## GdZn2SiGe in I4mm
MACE-MPA-0 (machine-learned potential) results
average volume per atom: 18.3 Å³/atom